Computed values

r2SCAN meta-GGA run on Ti₄Au₄N₃ [R3̄m] finished: G = 65 GPa, E = 175 GPa
HSE06 hybrid DFT run on CaLa₂SnO₆ [R3̄] finished: calculated minimum direct energy gap = 6.16 eV, calculated density = 6.10 g cm⁻³, energy relative to the most stable decomposition products = 33 meV atom⁻¹
the study of adsorption in HSE06+D4 (starting from r2SCAN's structures) run on TlSe-type thallium indium diselenide, (110) surface plane finished: adsorption energy ΔE_O calculated with HSE06+D4 = 1.97 eV, adsorption energy ΔE_S calculated with HSE06+D4 = 0.30 eV, oxygen adsorption energy minus sulfur adsorption energy using HSE06 with the D4 dispersion correction = 1.67 eV
r2SCAN meta-GGA run on ordered Hg₀.₅Cd₁.₅Nb₂O₇ [C2] finished: formation enthalpy = -2.3 eV atom⁻¹
r2SCAN meta-GGA run on Pb₂PoO₆ [P3̄1m], (101̄1) surface plane finished: ionization potential (IP) = 6.7 eV
r2SCAN+rVV10 run on Tl2WO4 [C2221] finished: calculated density = 8.25 g cm⁻³, cohesive energy per atom = 5.25 eV atom⁻¹; vs lab value: Tl2WO4 (hexagonal): density 7.854 g/cm³
r2SCAN meta-GGA run on Zr5In4C4 [P-3m1] finished: calculated bandgap energy = 0.0 eV
r2SCAN meta-GGA run on ScAgSi [F4̄3m], neutral missing silver atom, Ag-rich finished: E_form = 1.5 eV
r2SCAN+rVV10 run on CsMgF3 [Pm-3m] finished: calculated density = 4.92 g cm⁻³, energy relative to the most stable decomposition products = 41 meV atom⁻¹, cohesive energy per atom = 4.56 eV atom⁻¹
r2SCAN meta-GGA run on CdPdIn₂Te₄ [I4̄2m], (110) surface plane finished: E_surf = 0.3 J m⁻²
r2SCAN+rVV10 run on Sn2Se3 [R-3m] finished: net spin moment = 0.0 Bohr magnetons per atom
r2SCAN meta-GGA run on Lu6Hf2WC8 [P-31m] finished: formation enthalpy = -0.6 eV atom⁻¹